First-principles data

the aqueous conversion of [Pb(NH2OH)2(H2O)3]²⁺ (roughly square pyramidal, singlet, ligand bound by 1 O on N and 1 amine N, protonated at O on N and amine N) to [Pb(NH2OH)2(H2O)2]²⁺ (seesaw, singlet, ligand bound by 1 O on N and 1 amine N, protonated at O on N and amine N) (balanced by liquid water; ligand, in any protonation state: hydroxylamine) was studied in PBE0-D3(BJ)/SMD//B3LYP-D4 with no outer waters (remark: not checked against measurements), where its standard Gibbs energy change at 25 °C equals -3.0 kJ/mol.

Within DFT (r2SCAN), S on O's site in monoclinic HfO2 (P21/c) (on the O site with 3 Hf neighbours at a mean 2.08 Å, net spin 0 μB at charge +6 and 1 μB at charge +5, in a metastable form at charge +6) (remark: it has rearranged away from the named sites; the same atoms are lower as another defect; one charge is never the lowest (negative U); an unsure charge correction; such values missed their lab check) is found to have a relaxation energy (charge +5, from the geometry of charge +6) of 2.71 eV.

Within r2SCAN + T-matrix and Boltzmann transport, Ir_Si in zincblende silicon carbide ([defect] = 1×10²⁰ cm⁻³, q = +1, ignoring scattering from mobile carriers) (remark: this method missed its lab check on dopants that give free carriers) is found to have a lattice thermal conductivity at 300 K (with only the defect's mass change) of 175 W/(m K).

orthorhombic Pd2B (Pnnm) (r²SCAN meta-GGA geometry, axes labelled b, a, c from longest to shortest) was studied in PBEsol + Boltzmann transport with a constant mean free path (remark: the same calculation in r2SCAN missed its lab check; so anisotropic that a polycrystal's value can lie far from the mean), where its ordinary weak-field Hall coefficient at 295 K (negative if electron-like) (field along a) equals 2.13 ×10⁻¹⁰ m³/C, its ordinary weak-field Hall coefficient at 295 K (negative if electron-like) (field along b) equals -0.993 ×10⁻¹⁰ m³/C, its ordinary weak-field Hall coefficient at 295 K (negative if electron-like) (field along c) equals 1.09 ×10⁻¹⁰ m³/C and its ordinary weak-field Hall coefficient at 295 K (negative if electron-like) (averaged over directions) equals 0.744 ×10⁻¹⁰ m³/C.

an isolated neutral Te–Hf atom pair (lowest-energy state found, classical scattering from the repulsive branch, as a function of c.m. collision energy) was studied in scalar-relativistic LDA (remark: not checked against measurements), where its momentum-transfer cross section (at 100 eV) equals 5.63 Å², its momentum-transfer cross section (at 300 eV) equals 3.62 Å², its momentum-transfer cross section (at 1000 eV) equals 2.06 Å² and its momentum-transfer cross section (at 3000 eV) equals 1.16 Å².

the gas-phase reaction Mo(NtBu)2Me2 → Mo(NtBu)2Me + Me was studied in PBE0-D3(BJ), where its Mo-C distance to the leaving ligand in the reactant equals 2.122 Å, its total Wiberg-Mayer bond order to the leaving ligand equals 0.83, its relaxed force constant of the bond that breaks equals 210 N/m, its Bader charge on the leaving ligand in the reactant equals -0.40 e and its electronic dissociation energy to unrelaxed fragments equals 335 kJ/mol.

a free-standing (101) slab of polar orthorhombic (Pca21) Hf0.5Zr0.5O2 with 8 cation layers (polar axis c, Hf and Zr in alternate planes, at -3% biaxial strain, with 1 × (OH⁻ added on the positive face and H⁺ added on the negative face) per 35 Å² cell) was studied in one-shot HSE06 on r2SCAN+rVV10 orbitals and geometries (remark: not checked against measurements; sensitive to the arrangement of H; the k-mesh can miss a band edge), where its electron affinity (from the bulk band edge, polarization's positive face) equals 1.33 eV and its electron affinity (from the bulk band edge, polarization's negative face) equals 1.33 eV.

Within LAK + Landauer transport, interstitial C at the Σ = 51 asymmetric grain boundary (1 -4 0)/(-10 -2 7) (48.9°) in bcc-Mo (site 24 of 123, sorted from most to least stable with an ML potential, 0.81 solute atoms nm⁻²) (remark: the same calculation in r2SCAN missed its lab check on pure metals' clean boundaries) is found to have a specific resistance added to the clean boundary's of 0.015 fΩ m², a specific resistance of 1.08 fΩ m², a mean electron reflection probability (incident from the (1 -4 0) grain) of 56.8 %, a mean electron reflection probability (incident from the (-10 -2 7) grain) of 54.8 % and a Landauer conductance per area of 0.5162 ×10¹⁵ S/m².

Within r2SCAN+rVV10//rev-vdW-DF2, the SiCl2F(a) → SiCl2(a) + F(a) step on the C49-TiSi2(021) slab terminated by Si (bulk cell with a < c < b) (remark: the same calculation in rev-vdW-DF2 missed its lab check) is found to have an activation barrier from the adsorbed reactant of 0.97 eV.

Within detailed balance with unit sticking on optB88-vdW//rev-vdW-DF2, MeCpH adsorbed on Al/Sc-terminated Al3Sc(111) (MeCpH: 1-methylcyclopentadiene) (remark: the same calculation in rev-vdW-DF2 missed its lab check on binding energies) is found to have a log10 of the desorption rate constant in s⁻¹ (200 °C) of 5.2, a log10 of the desorption rate constant in s⁻¹ (300 °C) of 7.4 and a log10 of the desorption rate constant in s⁻¹ (400 °C) of 8.9.

the gas-phase reaction PMe2(SH) → PMe2 + SH was studied in ωB97M(2)//PBE0-D3(BJ) (remark: not checked against measurements), where its bond dissociation enthalpy at 298 K equals 296.2 kJ/mol.

Within scalar-relativistic ωB97M-V, an isolated neutral S–Ga atom pair (lowest-energy state found, classical scattering from the repulsive branch, as a function of c.m. collision energy) (remark: not checked against measurements) is found to have a momentum-transfer cross section (at 100 eV) of 3.22 Å², a momentum-transfer cross section (at 300 eV) of 1.88 Å², a momentum-transfer cross section (at 1000 eV) of 0.982 Å² and a momentum-transfer cross section (at 3000 eV) of 0.464 Å².

Within r2SCAN+rVV10//rev-vdW-DF2, the reaction Ti(CH3CH(CH3)O)2* → Ti(CH3CH(CH3)O)* + CH3CH(CH3)O* on Al-terminated Al3Ti(110) (remark: this method puts whole depositions too far uphill; may include the slab's own magnetism) is found to have a reaction energy (each species adsorbed separately) of 0.72 eV.

The 24 Ga atoms in amorphous In-Ga oxide (In:Ga = 2:1) (defect-free, quenched sample 1) was studied in LAK on r2SCAN geometries (remark: such values missed their lab check; a learned potential made the glass), where its mean size of the quadrupole coupling C_Q of ⁷¹Ga (over all) equals 18.2 MHz, its mean size of the quadrupole coupling C_Q of ⁷¹Ga (over the 15 bonded to 4 O) equals 18.1 MHz and its mean size of the quadrupole coupling C_Q of ⁷¹Ga (over the 9 bonded to 5 O) equals 18.3 MHz.

Within DFT (r2SCAN), S_i in cubic IrAl (Pm-3m) (ground-state configuration, S adjacent to 2 Al and 3 Ir) (remark: the real crystal is probably full of vacancies, unlike this ideal one) is found to have a vibrational energy ħω of S in the fixed host (lowest of three modes) of 30 meV, a vibrational energy ħω of S in the fixed host (middle of three modes) of 60 meV and a vibrational energy ħω of S in the fixed host (highest of three modes) of 68 meV.

Within rev-vdW-DF2, Al(CH3)2F* dissociation into Al(CH3)F* and CH3* on W(110) (remark: this method missed its lab check; no saddle, as the path falls straight to the products; the top lies below the separated reactants or products) is found to have an energy of the proposed path's top relative to the gas-phase reactant of -2.00 eV.

Within r2SCAN on r2SCAN+rVV10 geometries, a surface N atom (bonded to H and 2 Si; 0.1 Å below the adsorbate-free surface's top heavy atom) beside reacted HF (split into F (on Si) and H (on N)) on bare β-Si3N4(10-10) (coverage 0.76 per nm²) (remark: other products may be lower) is found to have a Bader charge of N (ground state) of -1.98 e and a Bader charge of N (with the core hole, counting its charge) of -1.58 e.

Within PBE0-D3(BJ)//ωB97X-D3(BJ), the gas-phase dissociative electron attachment e⁻ + GaH3(OMe2) → GaH2(OMe2) + H⁻ (remark: not checked against measurements) is found to have a thermochemical threshold energy at 0 K of 2.79 eV.

Within HSE06 on r2SCAN geometries, an In atom (bonded to 5 O; 2.92 Å from the defect) at an O vacancy holding two H (charge +2; as one H on metal and a hydroxyl; the missing O was bonded to 3 In and 1 Ga; nearest metals In at 2.2 Å, In at 2.2 Å, In at 2.3 Å, Ga at 2.4 Å and In at 3.1 Å) in a-InGaZnO (In:Ga:Zn = 4:1:1) (remark: such values missed their lab check, which had only other elements; a learned potential made the glass) is found to have a quadrupole coupling C_Q of ¹¹⁵In of -148 MHz.

Within r2SCAN ΔSCF on HSE06 geometries, a Si atom (bonded to 1 O at 1.64 Å and 3 Si at 2.40 to 2.58 Å; 1.3 Å from the defect's centre; 0.6 Å into the Si from the interface) at an O vacancy (charge 0; 0.3 Å into the Si from the interface) in a stack of (001)Si/SiO2 structure (remark: atoms' shifts narrowly missed their lab check; one small model of the interface; the frozen core made Si's shifts 12% too large in test molecules) is found to have a core-level Si 2p binding-energy shift (relative to the mean line inside the Si without the defect) of 1.16 eV.

Pyridine adsorbed on NH2/NH3-terminated AlN(0001), with NH2 on 3/4 and NH3 on 1/4 of the topmost Al atoms (1.00 nm² of surface per supercell) was studied in transition-state theory on HSE06-D3(BJ)//r2SCAN+rVV10 (remark: not checked against measurements; the polar slab has an unscreened field), where its Arrhenius activation energy of molecular desorption (250 °C) equals 0.41 eV, its log10 of the rate constant of molecular desorption in s⁻¹ (150 °C) equals 10.9, its log10 of the rate constant of molecular desorption in s⁻¹ (250 °C) equals 11.9, its log10 of the rate constant of molecular desorption in s⁻¹ (350 °C) equals 12.5 and its log10 of the rate constant of molecular desorption in s⁻¹ (450 °C) equals 12.9.

Within ωB97M-V/SMD//B3LYP-D4, the reaction of the ZrO2 model cluster Zr(OH)3-OZr(OH)3 with two molecules of HF in water that breaks the Zr–O bond (3 additional explicit water molecules, 1 M preassociated etchant, incoming ligand binds to the metal first) (remark: this method missed its lab check; the metal has fewer neighbors than in many solids, so may react far more easily than its film; the metal may hold too few waters; ωB97M-V's barriers on metals are below measured ones; forms with a further bridge, which can be much lower, were left out) is found to have a gas-phase electronic part of the Gibbs energy barrier at 25 °C of 72.4 kJ/mol, a continuum solvation part of the Gibbs energy barrier at 25 °C of -10.1 kJ/mol, a zero-point part of the Gibbs energy barrier at 25 °C of -9.7 kJ/mol, a thermal enthalpy part of the Gibbs energy barrier at 25 °C of -3.8 kJ/mol and an entropic (-TΔS) part of the Gibbs energy barrier at 25 °C of 7.6 kJ/mol.

charge-compensated Al/Sc co-doped polar orthorhombic HfO2 (Pca2_1) with Al on 6.25% and Sc on 6.25% of cation sites and vacancies on 3.12% of O sites (fully relaxed (zero stress), one Hf28Al2Sc2O62 SQS realization, single ferroelectric domain, Voigt axes 1 ∥ long lattice vector and 3 ∥ P counted from fluorite) was studied in r2SCAN+rVV10 (remark: functionals disagree widely), where its clamped-ion piezoelectric constant e33 equals 0.46 C/m² and its internal-strain part of the piezoelectric constant e33 equals -0.05 C/m².

Within HISS, missing oxygen atom in amorphous In-Ga oxide with an In-to-Ga atomic ratio of 3:1 (site mean, EF set to the CBM, μ = ½E(O2)) (remark: a learned potential made the glass; not checked against measurements) is found to have a formation energy (charge +2) of 3.64 eV.

Within ωB97X-D3(BJ), gaseous MnF⁺ (sextet, cation of: manganese monofluoride) is found to have a Mn-F distance of 1.738 Å.

Within RPBE, the coincidence interface of tetragonal MoSi2(110) with N-terminated TiN(111) (matched at 4:9 surface cells, rotated by 0.1°, TiN strained by 0.9% and 0.6%) (remark: not checked against measurements; an idealized interface; a lower structure may exist) is found to have a work of cleaving inside the MoSi2, leaving its interfacial layer attached of 3.71 J/m².

Within DFT-PBEsol, sphalerite-type GaN with Zn and Hf occupying 12.5% and 12.5% of the cation sublattice, respectively (zero stress, one Ga36Zn6Hf6N48 special quasirandom structure (SQS)) (remark: not checked against measurements) is found to have a lattice constant a of 4.561 Å.

A Ga atom (bonded to 4 O at 1.81 to 1.87 Å) in a-InGaZnO (In:Ga:Zn = 2:3:1) (quenched, defect-free, sample ID 2) was studied in DFT (r2SCAN) (remark: such values missed their lab check; a learned potential made the glass), where its quadrupole coupling C_Q of ⁷¹Ga equals 13.3 MHz and its field-gradient asymmetry η equals 0.47.

Within scalar-relativistic r2SCAN, an isolated pair of neutral Sr and Ta atoms (lowest electronic state found, positive if the Ta end is positive) is found to have a dipole moment (2.4 Å apart) of -3.13 D and a dipole moment (2.6 Å apart) of -2.36 D.

Within DFT (r2SCAN), N on O's site in amorphous InGaZnO4 (cooled at 3 K/ps) (at an O site originally bonded to Ga at 1.84 Å, Ga at 1.86 Å, In at 2.20 Å) (remark: a learned potential made the glass; not checked against measurements, and a related check on crystals missed; a single hole may be bound too weakly; one site in one model; includes a lasting rearrangement of the glass) is found to have an effective correlation energy U of 0.15 eV.

the initial complex of RuF5 with SiH2Cl2 on the gas-phase ligand-exchange pathway to RuHF4 + SiHCl2F (quartet state) was studied in r2SCAN-D4//ωB97X-D3(BJ) (remark: not checked against measurements), where its enthalpy at 298 K relative to the separated reactants equals -88.2 kJ/mol.

The reaction Si2H6(g) → SiH3* + SiH3* (dissociative adsorption; the two halves go to the two atoms of one dimer) at whichever two nearby dimer atoms give the lowest path (bare Si and bare Si) on clean Ge(001)-2x1, Si top layer (slab model with a 2.56 nm² lateral cell) was studied in RPBE//r2SCAN+rVV10 (remark: not checked against measurements), where its adsorption energy before reaction (negative if bound) equals 0.19 eV and its reaction energy (from the separated reactants to the product) equals -1.75 eV.